| Crystal | Case | Functional | Remark | Result |
|---|---|---|---|---|
| O vacancy with 2 H atoms added near the interface between orthorhombic HfO2(100) and amorphous SiO2 | within orthorhombic-phase HfO2 at a distance of 0.7 Å from interface 1 | HISS | one site in one model; a lower state of another sort isn't counted; not checked against measurements | total energy gain from adding 2 free H atoms, charge state +2 throughout 5.39 eV; binding energy (positive if bound) relative to 2 free H atoms (Fermi level at mid-gap of orthorhombic HfO2) 5.39 eV |
| 3C-SiC | (C_Si + V_Si) complex, 3C polytype, charge -1, spin 3/2, about Cs symmetry, nucleus: Si with 4 C at 1.83 to 1.91 Å, 5.13 Å from the atom with the most spin | r²SCAN on HSE06 geometries | - | atomic spin population (Voronoi partitioning) 0.003 electrons |
| HfO2 (Pbcn, SG 60) with scandium at 6.25% of cation sites, charge neutrality being kept by oxygen vacancies at 1.56% of oxygen sites | Hf30Sc2O63 SQS supercell, one configuration, matched to the polar phase's (001) plane at -2% biaxial strain, own lowest-energy orientation | r²SCAN+rVV10 | - | volume/cation 35.84 Å^3; mean of the two in-plane normal stresses (positive in tension) -3.3 GPa |
| Fe substituting for Mo next to O substituting for S in free-standing single-layer 2H-MoS2 | - | HSE06 | a hybrid suits the metal reservoir poorly; not checked against measurements | formation energy when neutral (from bcc Fe, O2 gas, bcc Mo and α-S) 2.56 eV |
| α-Al2O3(0001) hydroxylated to 15.3 bridging OH/nm² | reaction O-H* + (O)2InMe* → (O)3In* + CH4 (later ligand exchange; following O-H* + InMe3 → O-InMe2* + CH4 and then O-H* + O-InMe2* → (O)2InMe* + CH4; the grafted In is bonded to two O and one OH of the surface), cell area 1.37 nm² | HSE06-D3(BJ)//r²SCAN+rVV10 | not checked against measurements | energy of the separated products relative to the initial state 1.43 eV; ΔEr to the adsorbed state, before desorption 1.15 eV; desorption energy of the gas-phase product 0.28 eV |
| complex of Mo(N(CH3)2)3I with HN(CH3)2 formed in the gas-phase protolysis of Mo(N(CH3)2)4 by HI | spin multiplicity 1 | ωB97X-D3(BJ) | - | H-N bond distance (bond that forms during the reaction) 1.02 Å; Mayer bond order of the H–N bond formed in the reaction 0.92 |
| gas-phase dissociative electron attachment e⁻ + YCp2(SiH3) → YCp(SiH3) + Cp⁻ | - | B2GP-PLYP-D3(BJ)//ωB97X-D3(BJ) | not checked against measurements | thermodynamic energy threshold E_thr at 0 K 3.07 eV |
| OH-terminated amorphous SiO2 (4.1 OH nm⁻²) | band of the umbrella of CH3 bonded to C (mixed with the bend of CH bonded to two C and Ru; C-C stretch of CH bonded to two C and Ru; one mode per cell) at the reacting site before the step O-H* + O-Ru(EtCp)* → (O)2Ru* + EtCpH (earlier: Ru(EtCp)(dmpd) binds at O-H and loses dmpd as Hdmpd; dmpd = 2,4-dimethylpentadienyl), 1.5 nm² surface cell | rev-vdW-DF2 | not checked against measurements; one small patch, and a learned potential made the glass | infrared intensity I⊥ (per cell, field perpendicular to the surface plane) 0.2 km/mol |
| H2O2/HCl oxidation of the Si-H bond in the SiGe cluster model SiH(GeH3)2-H, in water | one-step oxidation mechanism, with 3 additional explicit waters, etchant as a preformed complex at 1 M | ωB97M-V/SMD//B3LYP-D4 | this method missed its lab check; probably too high, as this functional overestimates saddles with a long O-O bond | overall free-energy barrier ΔG‡ (25 °C, largest climb from the reactants or any earlier minimum) 141.9 kJ mol⁻¹; log10 of the reaction rate per bond in 1/s from the Eyring equation at 25 °C with the preassociated etchant complex at 1 M -12.1 |
| water-induced Ge–Si bond scission in aqueous GeH2F-SiH3 (a molecular model of SiGe) | direct reaction in pure water with 3 more waters included explicitly, no intermediate adduct | ωB97M-V/C-PCM//B3LYP-D4 | this method missed its lab check; ωB97M-V's barriers for Ge and SiGe are far above those from measured etch rates | overall free-energy barrier ΔG‡ (25 °C, largest climb from the reactants or any earlier minimum) 178.7 kJ mol⁻¹; log10 of the reaction rate per bond in 1/s from the Eyring equation for pure water at 25 °C -18.5 |
| tetragonal SrTiO3 | vanadium dopant on a titanium site, charge -1, spin 1, about C1 symmetry, nucleus: O with 1 Ti at 1.85 Å, 1 V at 2.02 Å and 3 Sr at 2.64 to 2.76 Å, 2.02 Å from the atom with the most spin | PBEsol on HSE06 geometries | some of the distortion may be the host's own | isotropic ¹⁷O HFCC 3.81 MHz; anisotropic part b of the ¹⁷O hyperfine interaction (A∥ = a_iso + 2b) 0.54 MHz; ¹⁷O CQ -1.04 MHz; atomic spin population (Voronoi partitioning) 0.023 electrons |
| 2H-AlN | point defect W_Al, charge -1, spin 2, about Cs symmetry, nucleus: Al with 4 N at 1.83 to 1.90 Å, 3.32 Å from the atom with the most spin, mean of 2 alike | HSE06 | sensitive to the k-mesh; the isotropic part lacks core polarization | smallest-magnitude principal component of A(²⁷Al) 8.63 MHz; ²⁷Al principal hyperfine constant Aii (middle in magnitude) 9.11 MHz; largest-magnitude principal component of A(²⁷Al) 10.4 MHz |